Simulation summary

When orthorhombic CaZrO3 (Pnma) is calculated with vdW-DF, the calculated max. energy gap near E_F is 4.060 eV and the calculated HOMO-LUMO gap is 4.060 eV.
We ran HSE06+D3(BJ) on a 2D sheet of monoclinic Bi2Sb4S4Te5 (Cm) (1 layer) and found that its electron effective mass m* is 0.14 m_e.
We ran HSEsol on a (001) film of ScTiIr (about 8 Å thick (on the ordered crystal's own axes), with Zr for the outermost Sc) and found that its calculated VBM–CBM gap is 0.00 eV.
We ran HSE06 on the tetragonal intermetallic Sc2Cu2Bi (1 0 1) surface (P4/mbm) (8.4 Å film) and found that its DOS near E_F (about ±0.2 eV) is 0.449 states/eV per atom.